{"formula": "bare TiN(100)", "case": "reaction Mo(cht)(CO)3 → C10H7MoO3* + H* (by C-H scission, on the surface's metal atoms; Mo(cht)(CO)3 = tricarbonyl(cycloheptatriene)molybdenum) at a full inhibitor layer of ethanol (bound by EtOH → C2H5O* + ½ H2; 6.7 per nm²), 1.78 nm² cell", "xc": "optB88-vdW//r2SCAN+rVV10", "remark": "not checked against measurements; from a constrained structure, not a true saddle; other bonds change too", "transition-state energy (relative to the separated reactants) [eV]": 2.77, "shift of the transition-state energy by the inhibitor (inhibited less uninhibited surface, each at its best site) [eV]": 3.23}
{"formula": "clean W(110)", "case": "reaction [C4H9S]* + SiH(NMe2)3 → NMe2* + [C4H9S]SiH(NMe2)2 (SiH(NMe2)3 = tris(dimethylamino)silane) at a full inhibitor layer of butanethiol (bound by BuSH → C4H9S* + ½ H2; 6.1 per nm²), 1.48 nm² cell, gas at 10 Pa", "xc": "transition-state theory on rev-vdW-DF2//r2SCAN+rVV10", "remark": "not checked against measurements; from a constrained structure, not a true saddle; with estimated vibrations", "log10 of the rate constant of the reaction from the adsorbed state in s⁻¹ (250 °C)": -85.9}
{"formula": "clean Cu(111)", "case": "reaction Mo(PhEt)2 → C16H19Mo* + H* (by C-H scission; Mo(PhEt)2 = bis(ethylbenzene)molybdenum), 1.48 nm² cell, gas at 10 Pa", "xc": "transition-state theory on r2SCAN+rVV10", "remark": "this method missed its lab check on sticking probabilities; a structure isn't fully relaxed; the path was followed in a higher electronic state; the saddle may be that of another motion; with estimated vibrations", "log10 of the reaction probability per collision (250 °C)": -4.8}
{"formula": "amorphous HfO2 with 6.7 OH per nm²", "case": "trimethylindium adsorbed on a full inhibitor layer of (dimethylamino)trimethylsilane (bound by SiMe3(NMe2) + H* → SiC3H9* + C2H7N; 2.5 per nm²), less one molecule per cell,, 1.19 nm² cell", "xc": "ωB97M-V//r2SCAN+rVV10", "remark": "not checked against measurements; one patch of a glass that a learned potential made", "molecular adsorption energy (negative if bound) [eV]": -1.32}